{"compound": "tetragonal CuCd15Ge15BiAs32", "space_group": "P-4, no. 81", "method": "HSEsol", "magnetization M [μ_B/atom]": 0.00}
{"compound": "orthorhombic RbTaTeO6", "space_group": "Imma, no. 74", "system": "(211) slab", "method": "r²SCAN", "remark": "may be polar", "surface energy γ [J m-2]": 1.16}